| Crystal | Space group | Functional | Result |
|---|---|---|---|
| NiRuScY | P4mm, tetragonal | r2SCAN | electric field gradient Vzz at Ni -1.49 ×10²¹ V/m²; ηQ(Ni) 0.00; Ni quadrupolar coupling constant CQ (absolute value) 5.84 MHz; highest NQR transition frequency for Ni 2.92 MHz; electric field gradient Vzz at Ru 2.55 ×10²¹ V/m²; ηQ(Ru) 0.00 |
| La2CoRu2 | Immm | r2SCAN | real part of the dielectric constant at a wavelength of 633 nm 2.9; dielectric loss factor ε″ at 633 nm wavelength 26 |
| Gd2In | P63/mmc | r2SCAN | reflectivity at 450 nm 44 %; reflectivity at 550 nm 43 %; reflectivity at 633 nm 51 %; reflectivity at 650 nm 51 % |
| H6IrLiSr | F-43m, cubic | r2SCAN | energy above the convex hull 0.0 meV/atom; crystal binding energy relative to isolated atoms 3.35 eV atom⁻¹; volumetric mass density 4.97 g/cm3; formation energy with SOC -0.628 eV atom⁻¹ |